Calculated properties

We ran rev-vdW-DF2 on r2SCAN+rVV10 geometries on one H2O molecule in amorphous La₂Si₂O₇ network (at one cell's bottleneck, in a ring of 2 La, 3 Si and 5 O atoms, centred 1.29 Å from the nearest atom of the undisturbed glass, closest contact H to O 1.82 Å) (remark: not checked against measurements; a learned potential made the glass; bonds of the glass change; for the intact gas, which may also react with the glass; a lower path may be missing) and found that its E_a for permeation (highest transition state on the easiest route through the glass vs. the free gas) is 0.81 eV.